Calculated properties

Within r²SCAN+rVV10, PbS(111) [Fm-3m]/Cu3AsS4(010) [Pmn2_1] is found to have a separation work of 0.284 J/m², a minimum interfacial distance of 3.05 Å and an interfacial dipole energy of -0.687 eV.
WSeS on WSSe was studied in r²SCAN+rVV10 with HSE06 band edges, where its band offset CBM(top layer) − CBM(bottom layer) equals -0.659 eV.